First-principles data

compound  symmetry  case  lab value  functional  result
cristobalite-type boron arsenate  -  [110] axis strained uniaxially by +3%  -  GGA-PBE  lowest zone-centre optic mode frequency (negative when imaginary) 190.2 cm^-1
zinc tin antimonide  I4̄2d  -  -  PET-MAD-S 1.6 (machine-learned potential)  lowest zone-centre optic mode frequency (negative when imaginary) 56.84 cm^-1
WMoSe4  -  sheet, +2% biaxial strain in its plane  -  MACE-MPA-0 (machine-learned potential)  lowest zone-centre optic mode frequency (negative when imaginary) 95.97 cm^-1
wurtzite gallium nitride  -  biaxially strained by +1% in the (0001) plane  -  PET-MAD-S 1.6 (machine-learned potential)  lowest zone-centre optic mode frequency (negative when imaginary) 142.8 cm^-1
Ge1 S1 Se1  -  atomically thin sheet  -  GGA-PBE  lowest zone-centre optic mode frequency (negative when imaginary) 126.5 cm^-1
Al1 Hf1 W1  P6̄m2  -  -  PET-OMat-S (machine-learned potential)  lowest zone-centre optic mode frequency (negative when imaginary) -90.27 cm^-1
In3Na5O4  Pmm2  -  -  SevenNet-l3i5 (machine-learned potential)  lowest zone-centre optic mode frequency (negative when imaginary) -108.2 cm^-1
geikielite (MgTiO3)  R-3  -  refractive index 2.19 (geikielite (hexagonal), mean index)  r²SCAN  lowest zone-centre optic mode frequency (negative when imaginary) 226.8 cm^-1; average ε∞ 4.384; polarization-averaged long-wavelength refractive index 2.094; refractive index difference ne − no -0.272